Calculated properties

We ran r2SCAN ΔSCF on r2SCAN+rVV10 geometries on a C atom (bonded to 3 H and In; one of 2 alike) of gaseous isopropoxodimethylindium (InMe2(OiPr)) (isolated molecule) (remark: its lab check passed, but lacked some of these elements) and found that its C 1s BE (vs. E_vac, one-point calibration to experiment) is 289.75 eV, its C 1s chemical shift referenced to the carbon atom bonded to 4 H in the free CH₄ molecule is -1.09 eV, its C 1s XPS shift due to initial-state effects, relative to C with 4 bonded H neighbors in CH₄ vapor is 0.29 eV and its final-state contribution to the C 1s core-level shift relative to C bonded to 4 H in gas-phase CH₄ is -1.38 eV. When a Zn atom (bonded to 4 O; 3.84 Å from the defect) at interstitial H (charge +1; as a hydroxyl; nearest metals Zn at 2.4 Å, In at 2.8 Å, Zn at 2.8 Å, Zn at 2.8 Å and In at 2.9 Å) in amorphous InZnO_x (In/Zn = 1/5) is calculated with r2SCAN (remark: not checked against measurements; a learned potential made the glass; includes a lasting rearrangement of the glass; without the cell's charged background, about 0.2 eV higher per unit of positive charge; with the core hole its sign may differ), the initial-state contribution to the Zn 1s binding energy shift from the average over Zn atoms in the defect-free film is 0.18 eV and the initial-state ΔBE(Zn 1s) vs. the same atom without the defect is -0.01 eV. We ran DD-PBE0 on HSE06 geometries on an oxygen divacancy (V_O–V_O) in monoclinic ZrHfO₄ (space group Pc, No. 7) (polar orthorhombic phase, Hf and Zr in alternate (001) planes, charge -1, spin 1/2, on the O site with 2 Hf and 2 Zr at a mean 2.19 Å and the O site with 2 Hf and 2 Zr at a mean 2.19 Å, about C1 symmetry, nucleus: Hf with 7 O at 2.04 to 2.26 Å, 3.5 Å from the atom with the most spin) (remark: hardly checked against measurements for such a metal; this charge is never the stable one; the isotropic part lacks core polarization) and found that its isotropic hyperfine coupling constant of ¹⁷⁷Hf is 11.2 MHz and its dipolar ¹⁷⁷Hf hyperfine coupling constant T (A∥ = a_iso + 2T) is -0.45 MHz. When a P-site vacancy in GaP (charge 0, spin 1/2, about Cs symmetry, nucleus: P with 4 Ga at 2.35 to 2.38 Å, 4.57 Å from the atom with the most spin, mean of 2 alike) is calculated with r2SCAN on HSE06 geometries (remark: this charge is never the stable one; the isotropic part lacks core polarization), the ³¹P isotropic hyperfine interaction a_iso is 102 MHz and the ³¹P dipolar HFC A_dip (A∥ = A_iso + 2A_dip) is 12.3 MHz. We ran r2SCAN+rVV10 on the reaction [C2H5S]* + Hf(NMe2)4 → NMe2* + [C2H5S]Hf(NMe2)3 (Hf(NMe2)4 = tetrakis(dimethylamido)hafnium) at a full inhibitor layer of ethanethiol (bound by EtSH → C2H5S* + ½ H2; 6.1 per nm²), less one molecule per cell, on bare W(110) slab (1.48 nm² cell) (remark: not checked against measurements; from a constrained structure, not a true saddle) and found that its ΔE_TS (vs. separated reactants) is 1.32 eV and its transition-state energy relative to the adsorbed state is 2.02 eV. We ran ωB97X-D3(BJ) on gaseous BOBr⁺ (doublet, cation of: bromooxoboron) and found that its Hirshfeld partial charge on boron is 0.49 e, its Hirshfeld partial charge on oxygen is 0.03 e, its Hirshfeld partial charge on bromine is 0.48 e, its integrated spin density on the B atom (Hirshfeld partitioning) is -0.01, its integrated spin density on the O atom (Hirshfeld partitioning) is 0.75 and its integrated spin density on the Br atom (Hirshfeld partitioning) is 0.26. When Mo3Ir (space group Pm-3n) (r2SCAN structure) is calculated with PBEsol + Boltzmann transport with a constant relaxation time (remark: the same calculation in r2SCAN missed its lab check on Hall coefficients for a constant mean free path; the lattice has imaginary phonons at 295 K in one or more functionals; the mean Hall coefficient's sign depends on the scattering that is assumed), the initial slope dρ_H/dB of the ordinary Hall resistivity at 295 K (negative if electron-like) is -0.144 ×10⁻¹⁰ m³/C. We ran harmonic transition-state theory on r2SCAN+rVV10//rev-vdW-DF2 on CCHCO* → CCHC* + O* on Ir(211) (remark: the same calculation in rev-vdW-DF2 missed its lab check on barriers) and found that its log10 k_fwd (s⁻¹) at 200 °C is -4.6, its log10 k_fwd (s⁻¹) at 300 °C is -1.7, its log10 k_fwd (s⁻¹) at 400 °C is 0.4 and its log₁₀(k_−1/s⁻¹), reverse step, per site with θ = 1 for each reacting adsorbate, T = 300 °C is -3.4. We ran HSE06 ΔSCF on r2SCAN+rVV10 geometries on a C atom (in C2H6GaO; bonded to 3 H and C) of the adsorbed product of the step O-GaEt2* + H2O → O-GaEt(OH)* + C2H6 (earlier: GaEt3 binds at O-H and loses Et as C2H6) on amorphous InGaZnO₄ with 6.9 OH groups/nm² (coverage 0.86 per nm²) (remark: not checked against measurements; one small patch, and a learned potential made the glass; the surface is metastable, as it has a lower form; the product may have lower forms) and found that its BE(C 1s) − BE(C 1s of C bonded to 3 H and C in gaseous GaEt3) is -0.18 eV. When N/Ti-terminated TiN(100) with adsorbed CH₃CH(CH₃)CH₃ is calculated with rev-vdW-DF2 (remark: this method missed its lab check), the chemisorption or physisorption energy (negative if bound) is -0.41 eV and the formation energy relative to CH₄(g) and H₂(g) is 1.49 eV. When substitutional Ru on the Ti site in amorphous TiN (mean over sites) is calculated with PBEsol on r2SCAN geometries (remark: not checked against measurements; a learned potential made the glass), the site-substitution energy against elemental bulk Ru and Ti is 2.99 eV. We ran r2SCAN molecular dynamics on a struck N lattice atom in hexagonal AlN (space group P6₃mc, No. 186) (wurtzite structure, bonded to 4 Al, 192-atom cell at 0 K, kicked along [0.11 0.08 -0.19 -1], 10° from pointing at a bonded neighbour, on a line that passes 0.3 Å from the Al atom 1.9 Å ahead, one trajectory after a recoil of 51.4 eV) and found that its time to peak potential energy is 51.9 fs, its distance between the recoiling atom and its original site at the time of maximum PE is 2.49 angstrom, its Al–Al distance of closest approach in the simulation cell is 1.80 angstrom, its Al–N distance of closest approach in the simulation cell is 1.02 angstrom and its N–N distance of closest approach in the simulation cell is 1.33 angstrom. When an O atom (bonded to 3 In and 1 Zn; 2.80 Å from the defect) at interstitial H (charge -1; as H on metal; nearest metals Zn at 1.7 Å, In at 2.0 Å, Zn at 2.7 Å, In at 2.8 Å and In at 3.2 Å) in amorphous InZnO_x (In/Zn = 2/1) is calculated with LAK on r2SCAN geometries (remark: such values missed their lab check; a learned potential made the glass; usually not the lowest form at this charge), the ¹⁷O quadrupolar coupling constant C_Q is -1.89 MHz. We ran HSE06 + transition-state theory with r2SCAN prefactors on interstitial H in amorphous In-Ga oxide (In:Ga = 1:2) (180-atom sample no. 1) (remark: a learned potential made the glass; the activation energy is too high, to judge by measurements) and found that its activation energy E_a for diffusion of the defect with charge +1 between 100 and 400 °C is 1.44 eV and its log10 of the diffusion prefactor in cm²/s (charge +1, 100 to 400 °C) is -1.1. We ran PBEsol on the band of the antisymmetric Si-H stretch of SiH3 bonded to Sn (one mode per cell) at the reacting site after the step SiH4(g) → SiH3* + H* (at the two atoms of one dimer (bare Si and bare Sn)) on clean Si(001)-2×1 (2.4 nm² cell) (remark: not checked against measurements; the product may have lower forms; rough, from few k-points) and found that its I_IR per cell (in-plane, x + y) is 69 km/mol. When loss of O⁻ from gaseous SiO(OH)₂⁻ to give Si(OH)₂ is calculated with ωB97M-V//ωB97X-D3(BJ) (remark: not checked against measurements), the ΔE_diss(0 K) is 4.67 eV. We ran HSE06 on r2SCAN geometries on a Zn atom (neighbours O at 1.87, 1.90 and 1.91 Å; nearest metal Ga at 3.03 Å; 2.11 Å from the defect) at an O vacancy (charge +1; the missing O was bonded to 1 Ga and 3 Zn; nearest metals Ga at 1.8 Å, Zn at 2.1 Å, Zn at 2.7 Å, Ga at 2.8 Å and Zn at 3.1 Å) in amorphous GaZnO_x (Ga/Zn = 1/1) (remark: not checked against measurements; a learned potential made the glass; the isotropic part lacks core polarization; this form is never the stable one in HSE06) and found that its ⁶⁷Zn Fermi contact coupling constant is 1.1 MHz, its ⁶⁷Zn hyperfine tensor eigenvalue closest to zero is -0.9 MHz, its ⁶⁷Zn hyperfine tensor eigenvalue of second-largest magnitude is -1.8 MHz and its largest-magnitude principal component of the zinc-67 hyperfine interaction is 5.9 MHz. When a F dopant on an O site in tetragonal HfSiO₄ (space group I4₁/amd, No. 141) (with the pure elements as reservoirs) is calculated with rev-vdW-DF2 with HSE06 band edges (remark: not checked against measurements), the midgap formation energy is 0.61 eV and the stable charge state q at midgap E_F is 1 e. We ran r2SCAN on an O atom (bonded to 3 In and 1 Zn; 2.84 Å from the defect) at an O vacancy (charge +2; the missing O was bonded to 1 In and 3 Zn; nearest metals Zn at 2.3 Å, Zn at 2.3 Å, Zn at 2.5 Å, In at 2.5 Å and Zn at 3.0 Å) in amorphous InZnO_x (In/Zn = 1/1) (remark: not checked against measurements; a learned potential made the glass; without the cell's charged background, about 0.2 eV higher per unit of positive charge; with the core hole its sign may differ) and found that its initial-state contribution to the O 1s binding energy shift from the average over O atoms in the defect-free film is -0.09 eV and its initial-state ΔBE(O 1s) vs. the same atom without the defect is 0.53 eV. We ran one-shot HSE06 on r2SCAN+rVV10 orbitals and geometries on a freestanding ZrO₂ membrane with (001) faces and 6 cation layers, derived from the monoclinic P21/c polymorph (2×1 cell, bare) (remark: this method missed its lab check; the k-mesh can miss a band edge) and found that its E_vac − E_VBM(bulk) averaged over both surfaces is 9.04 eV. We ran HSE06 on r2SCAN geometries on an O atom (bonded to 2 In, 1 Ga and 1 Zn; 3.13 Å from the defect) at interstitial H (charge -1; as a hydroxyl; nearest metals Zn at 2.4 Å, Zn at 2.5 Å, In at 2.6 Å, In at 2.6 Å and In at 3.1 Å) in a-InGaZnO (In:Ga:Zn = 5:1:6) (remark: such values missed their lab check; a learned potential made the glass; it may ionize in a larger cell; metals trap two of the electrons, and in HSE06 such forms are almost never as stable as charge +1; includes a lasting rearrangement of the glass) and found that its ¹⁷O quadrupolar coupling constant C_Q is 2.34 MHz. We ran HSE06 on a peroxide center from intrinsic hole trapping (q = +2) in amorphous indium-gallium-zinc oxide with a metal atom ratio of 5:1:3 (Fermi level at the conduction band minimum, against the perfect film) (remark: a learned potential made the glass; not checked against measurements, and a related check on crystals missed) and found that its standard deviation over sites at the top of the valence band of the formation energy (charge +2) is 0.26 eV. When a C DB with three Si nearest neighbours near the interface of SiO₂/4H-SiC, polar faces (0.8 Å into the 4H-SiC from interface 2, the C face, (000-1), of 4H-SiC against SiO2, total charge 0, reaction: C-F + H2O → C-OH + HF) is calculated with RPBE (remark: one path at one site in one model; an end point may not be fully relaxed; not checked against measurements), the activation energy of the reverse reaction is 4.17 eV. We ran ωB97X-D3(BJ) on the product complex (PC) for HfF₄ + HI → HfF₃I + HF (protolysis, gas phase) (singlet) and found that its scissile Hf–F bond distance is 2.42 angstrom, its MBO of the Hf–F bond that breaks in the reaction is 0.22, its scissile H–I bond distance is 2.56 angstrom, its MBO of the H–I bond that breaks in the reaction is 0.09, its distance between the Hf and I atoms that become bonded in the reaction is 2.74 angstrom and its MBO of the Hf–I bond that forms in the reaction is 0.90. When the reaction O-H* + MoF6 → O-MoF5* + HF at a full inhibitor layer of trimethoxy(propyl)silane (bound by Si(nPr)(OMe)3 + H* → SiC5H13O2* + CH4O; 2.8 per nm²), less one molecule per cell, on amorphous SiO₂ with 4.1 OH/nm² (1.45 nm² cell, gas at 10 Pa) is calculated with transition-state theory on HSE06-D3(BJ)//r2SCAN+rVV10 (remark: not checked against measurements; one patch of a glass that a learned potential made; the slab has a lower form; with estimated vibrations), the base-10 logarithm of the per-site net rate in s⁻¹ at 250 °C, assuming no competing reactions is -6.2, the base-10 logarithm of the per-site net rate in s⁻¹ at 400 °C, assuming no competing reactions is -4.9 and the base-10 logarithm of the per-site net rate in s⁻¹ at 550 °C, assuming no competing reactions is -4.1. When the metal atom (of those within 4 Å) whose 1s level changes most at an O vacancy (charge +2) in amorphous In-Ga-Zn oxide (In:Ga:Zn = 1:1:2) is calculated with r2SCAN ΔSCF (remark: not checked against measurements; a learned potential made the glass; without the cell's charged background, about 0.2 eV higher per unit of positive charge; some sites include a lasting rearrangement of the glass), the ΔE_B(Zn 2p) relative to the Zn average in the defect-free film (mean of 9 sites where the atom is Zn) is 0.73 eV, the lowest Zn 2p binding energy shift among 9 Zn sites with respect to the Zn average in the defect-free film is 0.53 eV and the Zn 2p BE shift vs. the defect-free film's Zn mean (highest of 9 sites occupied by Zn) is 0.95 eV. When the surface reaction CH₃C(C)CH₂* + O* ⟶ CH₃C(C)CH* + OH* on the Ru(0001) slab is calculated with rev-vdW-DF2, the C-H bond length in the transition state (breaking bond) is 1.45 angstrom, the d(H–O) at the transition state for the incipient bond is 1.23 angstrom, the TS imaginary mode frequency with a frozen slab (absolute value) is 1419 cm^-1, the net QTAIM charge on the adsorbate in the transition state is -1.33 e and the ΔZPE‡ (forward) is -0.13 eV. We ran rev-vdW-DF2 on r2SCAN+rVV10 geometries on the reaction Al-N + H2O → Al-OH + H-N of one molecule with one Al-N bond in amorphous Al3O3N (at one 1.87 Å bond picked for a low transition state, with the attacked Al bonded to 3 O and 1 N, and the leaving N to 4 Al at angles of 87°, 116° and 129° to the bond) (remark: barely checked against measurements; a learned potential made the glass; other bonds change too; probably about 0.2 eV too low, to judge by coupled cluster on molecules; the search is unsure in glasses with a metal; the attacked bond doesn't fully break) and found that its transition state energy E_TS (referenced to the free gas and pristine glass) is 0.45 eV. When O-site N in amorphous Ga-Zn mixed oxide ([Ga]:[Zn] = 2:1) (at an O site originally bonded to Ga at 1.86 Å, Ga at 1.92 Å, Ga at 2.02 Å, Fermi level at the conduction band minimum, against ½N2 and ½O2) is calculated with HSE06 (relaxed in HSE06) (remark: a learned potential made the glass; not checked against measurements, and a related check on crystals missed; one site in one model), the formation energy at charge 0 is 4.61 eV and the formation energy at charge -1 is 3.14 eV. When cubic Pb (space group Fm3̄m, No. 225) (r2SCAN structure) is calculated with PBEsol, the G/A (ballistic) across (001) is 0.957 ×10¹⁵ S/m², the G/A (ballistic) across (110) is 0.866 ×10¹⁵ S/m² and the G/A (ballistic) across (111) is 0.914 ×10¹⁵ S/m². We ran PBEsol on r2SCAN+rVV10 geometries on an unsupported (100) thin film of I41/amd anatase TiO₂ with a thickness of 3 metal-atom layers (bare) (remark: not checked against measurements; these methods wrongly put other TiO2 phases below rutile) and found that its relative energy of the corresponding bulk phase (bulk rutile, P42/mnm, taken as zero) is -63.4 meV per cation. We ran ωB97M-V//ωB97X-D3(BJ) on a ligand-transfer intermediate in the gas-phase reaction AlH(CH₃)₂ + Zn(C₂H₅)₂ → Al(C₂H₅)(CH₃)₂ + ZnH(C₂H₅) (singlet, with both the old and the new bonds) (remark: not checked against measurements) and found that its ΔH_298 with respect to the isolated reactants is -86.3 kJ mol⁻¹.